{"compound": "bare Ru(0001) slab", "system": "reaction Ru(EtCp)2 → C14H17Ru* + H* (by C-H scission; Ru(EtCp)2 = bis(ethylcyclopentadienyl)ruthenium) at a full inhibitor layer of (dimethylamino)trimethylsilane (bound by SiMe3(NMe2) → SiC5H14N* + ½ H2; 1.9 per nm²), less one molecule per cell,, 1.57 nm² supercell, gas pressure 10 Pa", "method": "transition-state theory on rev-vdW-DF2//r²SCAN+rVV10", "remark": "not checked against measurements; an unconfirmed saddle; assumes that the H is carried off; with estimated vibrations", "log10 of the net rate per site in s⁻¹, ignoring competing reactions (150 °C)": 4.2, "log10 of the net rate per site in s⁻¹, ignoring competing reactions (250 °C)": 4.1, "log10 of the net rate per site in s⁻¹, ignoring competing reactions (350 °C)": 4.1}
{"compound": "Si(100)-(2×1), with one H on each dimer atom", "system": "reaction Si-H* + Ru(C6H6)(chd) → Si-Ru(chd)(C6H6·H)* (Ru(C6H6)(chd) = (benzene)(1,3-cyclohexadiene)ruthenium), 1.18 nm² cell, gas at 10 Pa", "method": "transition-state theory on rev-vdW-DF2//r²SCAN+rVV10", "remark": "this method missed its lab check on sticking probabilities; a higher saddle may lie on the way; a lower path may exist; an unconfirmed saddle; the product can fall back, so it assumes a further step that takes 1 s", "log10 of the net rate per site in s⁻¹, ignoring competing reactions (150 °C)": -10.2, "log10 of the net rate per site in s⁻¹, ignoring competing reactions (250 °C)": -11.2, "log10 of the net rate per site in s⁻¹, ignoring competing reactions (350 °C)": -11.8, "log10 of the net rate per site in s⁻¹, ignoring competing reactions (450 °C)": -12.2}
{"compound": "a-HfO2 with an OH site density of 6.7 sites/nm²", "system": "reaction O-H* + Ru(EtCp)2 → O-Ru(EtCp)* + EtCpH (Ru(EtCp)2 = bis(ethylcyclopentadienyl)ruthenium) at a full inhibitor layer of 3-hexyne (bound by hexyne + H* → C6H11*; 2.5 per nm²), less one molecule per cell,, 1.19 nm² supercell, gas pressure 10 Pa", "method": "transition-state theory on HSE06-D3(BJ)//r²SCAN+rVV10", "remark": "not checked against measurements; crowded by its periodic images; from a constrained structure, not a true saddle; one patch of a glass that a learned potential made; with estimated vibrations", "log10 of the net rate per site in s⁻¹, ignoring competing reactions (150 °C)": -21.6, "log10 of the net rate per site in s⁻¹, ignoring competing reactions (250 °C)": -17.8, "log10 of the net rate per site in s⁻¹, ignoring competing reactions (350 °C)": -15.2}
{"compound": "a-Si3N4 with 4.3 NH2/nm² and 4.3 NH/nm²", "system": "reaction N-H* + HfCl4 → N-HfCl3* + HCl at a full inhibitor layer of butylamine (bound by BuNH2 → C4H11N*; 1.7 per nm²), less one molecule per cell,, 1.16 nm² supercell, gas pressure 10 Pa", "method": "transition-state theory on optB88-vdW//r²SCAN+rVV10", "remark": "not checked against measurements; from a constrained structure, not a true saddle; its edge-sharing tetrahedra may be unusually reactive; one patch of a glass that a learned potential made; the products lie above the transition state; the slab has a lower form; with estimated vibrations", "log10 of the net rate per site in s⁻¹, ignoring competing reactions (150 °C)": -3.8, "log10 of the net rate per site in s⁻¹, ignoring competing reactions (250 °C)": 0.1, "log10 of the net rate per site in s⁻¹, ignoring competing reactions (350 °C)": 2.7}
{"compound": "bare C54-TiSi2(001)", "system": "reaction Mo(NMe2)4 → C8H23MoN4* + H* (by C-H scission; Mo(NMe2)4 = tetrakis(dimethylamido)molybdenum), 1.57 nm² cell, gas at 10 Pa", "method": "transition-state theory on r²SCAN+rVV10", "remark": "this method missed its lab check on sticking probabilities; assumes that the H is carried off; other bonds change too; the slab has a lower form", "log10 of the net rate per site in s⁻¹, ignoring competing reactions (150 °C)": 4.1, "log10 of the net rate per site in s⁻¹, ignoring competing reactions (250 °C)": 4.1, "log10 of the net rate per site in s⁻¹, ignoring competing reactions (350 °C)": 4.1, "log10 of the net rate per site in s⁻¹, ignoring competing reactions (450 °C)": 4.1}
{"compound": "hydroxylated monoclinic ZrO2(-111), with 4.5 bridging OH per nm²", "system": "reaction O-H* + Ru(tmm)(CO)3 → O-Ru(CO)3(tmm·H)* (Ru(tmm)(CO)3 = tricarbonyl(trimethylenemethane)ruthenium) at a full inhibitor layer of bis(dimethylamino)dimethylsilane (bound by SiMe2(NMe2)2 + H* → SiC4H12N* + C2H7N; 2.3 per nm²), 1.33 nm² cell, gas at 10 Pa", "method": "transition-state theory on r²SCAN+rVV10", "remark": "not checked against measurements; from a constrained structure, not a true saddle; other bonds change too; the final products' energy is unknown; the reference layer relaxed to a lower form; with estimated vibrations", "log10 of the net rate per site in s⁻¹, ignoring competing reactions (150 °C)": -47.7, "log10 of the net rate per site in s⁻¹, ignoring competing reactions (250 °C)": -38.7, "log10 of the net rate per site in s⁻¹, ignoring competing reactions (350 °C)": -32.5}
{"compound": "SiOCH, modeled as methylated amorphous SiO2 with 2.8 Si-CH3 and 1.4 OH per nm²", "system": "reaction MoF6 → MoF5* + F* (opening one of the surface's Si-O bonds), 1.45 nm² supercell, gas pressure 10 Pa", "method": "transition-state theory on rev-vdW-DF2//r²SCAN+rVV10", "remark": "this method missed its lab check on sticking probabilities; one patch of a glass that a learned potential made; the product can fall back, so it assumes a further step that takes 1 s; the slab may have a lower form; with estimated vibrations", "log10 of the net rate per site in s⁻¹, ignoring competing reactions (150 °C)": -10.2, "log10 of the net rate per site in s⁻¹, ignoring competing reactions (250 °C)": -10.4, "log10 of the net rate per site in s⁻¹, ignoring competing reactions (350 °C)": -10.9, "log10 of the net rate per site in s⁻¹, ignoring competing reactions (450 °C)": -11.3}
{"compound": "amorphous TiO2 with 4.1 OH per nm²", "system": "reaction O-H* + butanal → O-(butanal·H)*, 1.46 nm² cell, gas at 10 Pa", "method": "transition-state theory on HSE06-D3(BJ)//r²SCAN+rVV10", "remark": "r2SCAN+rVV10 missed its lab check on sticking probabilities; one patch of a glass that a learned potential made; the product can fall back, so it assumes a further step that takes 1 s", "log10 of the net rate per site in s⁻¹, ignoring competing reactions (150 °C)": -3.7, "log10 of the net rate per site in s⁻¹, ignoring competing reactions (250 °C)": -5.5, "log10 of the net rate per site in s⁻¹, ignoring competing reactions (350 °C)": -6.9, "log10 of the net rate per site in s⁻¹, ignoring competing reactions (450 °C)": -7.9}